Simulation summary

rev-vdW-DF2//r2SCAN+rVV10 predicts that the reaction Mo(CO)6 → Mo(CO)5* + CO* at a full inhibitor layer of trimethylamine (bound by NMe3 → C3H8N* + ½ H2; 3.3 per nm²) on clean Mo(110) surface (1.54 nm² periodic slab model) (remark: not checked against measurements) has a ΔE, separated reactants → adsorbed products of -1.98 eV.
rev-vdW-DF2 gives the dissociation of adsorbed C2H4 into adsorbed CH2CH and H on Cu(111) (remark: not checked against measurements) a ΔE_r (each adsorbed species calculated separately) of 0.67 eV.